Computed values

| compound | space group | functional | result |
|---|---|---|---|
| orthorhombic MnPd3Au2 | Cmmm | r²SCAN | lightness (L*) 80; a* -1; b* value 2; C* value in CIELAB color space 2 |
| K8H3Br4Cl | R-3m | r2SCAN+rVV10 | calculated energy band gap 4.25 eV |
| tetragonal YOsPO | P4/nmm | r²SCAN | partial DOS of Y 4d states at EF per eV and Y atom 0.058; partial DOS of Os 5d states at EF per eV and Os atom 0.53; partial DOS of P 3p states at EF per eV and P atom 0.094; partial DOS of O 2p states at EF per eV and O atom 0.013 |
| Mg3NiO4 | Cmmm | r2SCAN+U | modulus of elasticity in shear 129 GPa; Young's modulus (Y) 311 GPa; Poisson's ratio (μ) 0.21; calculated density 4.39 g/cm3; bulk modulus −V(∂P/∂V) 178 GPa; universal anisotropic index 0.05 |
| rhombohedral CuZn2Ga6 | R3 | r²SCAN | E_form 0.10 eV atom⁻¹ |
| YAu2ZnAl2 | P-3m1 | r²SCAN | reflectivity (450 nm) 50 %; reflectivity (550 nm) 53 %; reflectivity (633 nm) 62 %; reflectivity (650 nm) 63 % |
| monoclinic La2CoIrO6 | P2_1/c | r2SCAN+U | elastic stiffness C44 75.4 GPa; elastic stiffness C55 36.1 GPa; elastic stiffness C66 34.9 GPa; elastic stiffness C15 4.6 GPa; elastic stiffness C25 11.7 GPa; elastic stiffness C35 -2.5 GPa |
| orthorhombic Nb4SiTe4 | Pbam | r2SCAN+rVV10 | partial DOS of Nb 4d states at EF per eV and Nb atom 0.13; partial DOS of Si 3p states at EF per eV and Si atom 0.003; partial DOS of Te 5s states at EF per eV and Te atom 0.001; partial DOS of Te 5p states at EF per eV and Te atom 0.15 |
| monoclinic Hf2Zr2Ti3 | C2/m | r²SCAN | bulk resistivity times mean free path along the axis where the product is largest 21.9 ×10⁻¹⁶ Ω m² |
| orthorhombic Ca4PdN2 | Cmcm | r²SCAN | number of electrons in occupied 4d states per Pd atom 9.8; occupied Pd 4d band centre relative to the VBM -2.23 eV; number of electrons in occupied 2p states per N atom 4.8; occupied N 2p band centre relative to the VBM -1.02 eV |
| Li4Ni3Mn(PO4)4 | Pm | r2SCAN+U | effective electron mass in the b direction 3.1 m_e |
| La2Pt4SnGe3 | P-4m2 | r²SCAN | bulk resistivity times mean free path along the axis where the product is largest 28.7 ×10⁻¹⁶ Ω m² |
| NaV3(SO4)2(OH)6 | R-3m | r2SCAN+U | rate of change of the band gap with pressure -15.2 meV/GPa; calculated derivative of the band gap with respect to ln V 0.86 eV; calculated direct-gap volume deformation potential aV 0.86 eV; slope of ln(magnetic moment) vs. ln(volume) 0.09; bulk modulus −V(∂P/∂V) 56.6 GPa |
| monoclinic Rb2Cd2Po2S | C2/m | r2SCAN+rVV10 | average volume per atom 35.8 A^3/atom |
| cubic KNaTlSb | F-43m | r2SCAN+rVV10 | calculated minimum direct band gap 1.21 eV; bandgap calculated with spin–orbit coupling (SOC) 0.00 eV |
| tetragonal Ta4WRu3 | I4/mmm | r²SCAN | modulus of elasticity in shear 103 GPa; Young's modulus (Y) 273 GPa; Poisson's ratio (μ) 0.33; calculated density 15.8 g/cm3; bulk modulus −V(∂P/∂V) 267 GPa; universal anisotropic index 0.04 |
| Sc3PtN | Pnma | r²SCAN | plasma frequency ωp 2.06 eV; RMS Fermi velocity 1.74 ×10⁵ m/s; product of resistivity and mean free path 22.8 ×10⁻¹⁶ Ω m²; smallest principal plasma frequency 1.85 eV; ωp,max 2.25 eV; ρ × λ (best axis) 19.0 ×10⁻¹⁶ Ω m² |
| tetragonal Sc2Ni4ZnGa3 | P-4m2 | r²SCAN | absorptive part of the interband relative permittivity at 0.5 eV 85; absorptive part of the interband relative permittivity at 0.75 eV 72; absorptive part of the interband relative permittivity at 1 eV 44; absorptive part of the interband relative permittivity at 1.25 eV 25; absorptive part of the interband relative permittivity at 1.5 eV 18; absorptive part of the interband relative permittivity at 2 eV 14 |
| tetragonal YNi2Ge2 | P4/nmm | r²SCAN | density of states at the Fermi level 0.53 per eV per atom |
| rhombohedral Ni3AgSb8 | R-3 | r²SCAN | principal component of the electric field gradient at the nickel site -2.33 ×10²¹ V/m²; ηQ(Ni) 0.32; magnitude of the Ni quadrupole coupling constant 9.14 MHz; highest pure quadrupole resonance frequency of nickel 4.65 MHz; principal component of the electric field gradient at the silver site 0.83 ×10²¹ V/m²; ηQ(Ag) 0.00 |
| C9H17NO3 | P21 | r2SCAN+rVV10 | mean net atomic charge of C from Bader analysis 0.39 e; mean net atomic charge of H from Bader analysis 0.09 e; mean net atomic charge of O from Bader analysis -1.26 e; mean net atomic charge of N from Bader analysis -1.30 e |
| monoclinic Y2NiZn2 | C2/m | r²SCAN | mean net atomic charge of Y from Bader analysis 1.55 e; mean net atomic charge of Ni from Bader analysis -1.21 e; mean net atomic charge of Zn from Bader analysis -0.94 e |
| rhombohedral Sc2InSe | R3m | r²SCAN | mean Bader atomic volume of scandium 13.2 Å3; mean Bader atomic volume of indium 36.0 Å3; mean Bader atomic volume of selenium 27.8 Å3 |
| trigonal BaMgZn2Ge2 | P-3m1 | r²SCAN | mean net atomic charge of Ba from Bader analysis 1.22 e; mean net atomic charge of Mg from Bader analysis 1.60 e; mean net atomic charge of Zn from Bader analysis -0.20 e; mean net atomic charge of Ge from Bader analysis -1.21 e |